Computed values

With optB88-vdW//rev-vdW-DF2, we obtain for NH2 adsorbed on Ir(111) with an O precoverage of 9.7 nm⁻² (1.03 nm² cell) (remark: the same calculation in rev-vdW-DF2 missed its lab check on clean surfaces; the layer rearranges into a higher form than its reference, and a lower one may exist; the search may have missed a lower arrangement of the layer) an energy of formation from NH3(g) and H2(g) of 0.38 eV and a ΔΔE_ads vs. clean surface (positive = weaker binding) of 0.86 eV.